First-principles data

Experimentally, CuGe2P3 (phase not stated) has a band gap of 0.9 eV (298 K).
Task: estimate the HSE06+D3 result for CuGe2P3 (#44).
Answer: calculated Eg 0.5 eV

Task: estimate the r2SCAN, averaged at 300 K result for cadmium germanium diphosphide chalcopyrite.
Answer: average hole effective mass 0.34 m0

Q: What does r²SCAN give for WTa2Te6 (#156)?
A: The solar absorption efficiency of a flat surface is 64 %, the −ε1/ε2 at 633 nm is 0.00, the optical reflectance for 633 nm light is 37 % and the daylight transmittance at a film thickness of 10 nm is 35 %.

Task: estimate the r²SCAN result for D03 Fe3Ge.
Answer: formation energy per atom 0.0 eV/atom

Task: estimate the GGA-PBE result for NaHg (Fd-3m).
Answer: mass density 7.27 g/cm3, signed distance to the hull of all other phases (positive above) 26 meV per atom, cohesive energy 0.86 eV/atom and Fermi-level density of states 0.41 per eV per atom

Task: estimate the r2SCAN+rVV10, for the best-conducting or the mean polarisation result for CaPtN (P42/mmc).
Answer: energy of the lowest-lying plasmon mode for the most conducting or the mean polarization 13.09 eV

Task: estimate the evGW0 from PBE result for pyrite platinum diphosphide.
Answer: lowest direct quasiparticle bandgap at the evGW₀ level 1.97 eV

Task: estimate the r2SCAN+rVV10 result for LiSiBO4 (#148).
Answer: calculated Eg (direct) 4.77 eV

Q: What does r2SCAN+rVV10 give for ZnLiSiPN4 (#7)?
A: The mass density is 4.01 g/cm3, the signed distance to the hull of all other phases (positive above) is 9 meV per atom and the cohesive energy is 4.87 eV/atom.

Task: estimate the r2SCAN+rVV10 result for NeHg2SbF6 (#10).
Answer: formation energy per atom -1.8 eV/atom

In experiments on HgGa2S4 (I-4), the smallest direct gap is 2.84 eV.
Task: estimate the r²SCAN result for defect chalcopyrite mercury gallium sulfide.
Answer: smallest direct gap of the r2SCAN band structure underlying the model 2.05 eV

Q: What does GGA-PBEsol give for SnInPb2Te4 (#166)?
A: The logarithmically averaged phonon energy ħω_log is 7.3 meV, the London penetration depth λL in the clean limit is 86 nm, the ξ0 (clean limit) is 135 nm, the spread of SC gap Δ(k) over the FS is 20 % and the λep⟨(ħω)²⟩ is 54 meV².